Computed values

Compound & Functional & Remark & Result \\
\hline
C-segregated Σ3(112) W GB (2-fold cell, interstitial site 1) & r2SCAN (our DFT code, on a learned potential's structure, grain ang: 15, mesh ang: 42, relaxed ang: 9) & - & per-defect segregation energy -1.74 eV \\
P_Si at the a-Ti0.50Si0.50/Si contact (plane 3, site 4, 4 Si neighbours, sample 14) & HSE06+SOC & - & energy change on segregation from the bulk -0.91 eV; change in electron Schottky barrier height -0.108 eV \\
Ru (10-15) grain boundary & r2SCAN (CP2K, on a learned potential's structure, mesh ang: 28, transmission mesh ang: 130) & - & specific resistance AR 0.699 fΩ m² \\
Si⁰–Si¹⁺–O diffusion pathway of B in Si(110)/SiO2 interface model E (charge state +1, entry 47: Si–Si distance 2.34 Å, Si–O–Si angle 145°) & r2SCAN (VASP, relaxed, force limit: 0.015, mesh: 3) & - & form. energy (ref. atom in c-Si and same-charge host) 2.29 eV \\
a Σ5(210) grain boundary in Ir with P in hole 1 & PET-MAD (a learned potential) & - & per-defect segregation energy -1.59 eV; boundary energy γ -0.14 J/m2; GB excess volume 0.827 Å \\
B for Si in plane 4 (site 4, with 4 Si as neighbours) at a contact of amorphous Ti0.33Si0.67 on Si, sample 4 & HSE06+SOC & - & energy change on segregation from the bulk -0.14 eV; change in electron Schottky barrier height 1.01 eV \\
a Σ9(114) grain boundary in Cu, second form & r2SCAN (our DFT code, on a learned potential's structure, mesh ang: 45) & - & boundary energy γ 0.768 J/m2 \\
atomic oxygen on a +0.7% strained Sc(0001) surface & HSE06 (our DFT code, free layers: 2, k points: 12, layers: 4) & - & O adsorption energy at 1/4 ML coverage -6.86 eV; work function change at 1/4 ML -0.21 eV \\
Sb hopping along Si²⁺-O-Si⁴⁺ at a Si(111)/SiO2 interface, model A (across 5: Si-O-Si 130°) at -1.2% strain & HSE06 (VASP, on relaxed structures, arrangements: 3, mesh: 1, relaxer: hse06) & - & E_m 0.55 eV \\
chemisorbed oxygen on Rh(111) dosed at 450 K with 4.6 L of O2 & BEEF-vdW (VASP) & - & E_ads of the last O atoms -1.69 eV; average O adsorption energy -1.71 eV \\
Pt hopping along Si³⁺-O-Si³⁺ at a Si(110)/SiO2 interface, model B (across 28: Si-O-Si 139°) at +0.5% strain & hybrid DFT (HSE06) & - & form. energy w.r.t. the atom in c-Si 2.81 eV \\
Ge migration along the O-Si⁴⁺-O path at the Si(110)/SiO2 interface (model D, around site 16, Si-O-Si angles 129° and 152°) & r2SCAN (CP2K, relaxed) & - & form. energy w.r.t. the atom in c-Si 3.49 eV \\
oxygen adsorbed on a single atomic layer of palladium on platinum (111) after a dose of 3 langmuir of O2 at 350 kelvin & the mean of r2SCAN and BEEF-vdW & a saddle wasn't confirmed & E_ads of the last O atoms -1.26 eV; average O adsorption energy -1.25 eV \\
chemisorbed oxygen on Ni(111) dosed at 250 K with 200 L of O2 & r2SCAN (VASP) & - & E_ads of the last O atoms -1.40 eV; average O adsorption energy -2.19 eV \\
chemisorbed oxygen on Ti(0001) dosed at 600 K with 300 L of O2 & kinetic Monte Carlo on PET-MAD (a learned potential) & - & oxygen surface coverage 0.68 ML \\
Ru GB (11-23) (int. C at position 1, int. S at position 2, loose-site vacancy, sub. C at the tight site) & LDA (SIESTA, on a learned potential's structure, single-ζ) & - & specific resistance AR 0.803 fΩ m² \\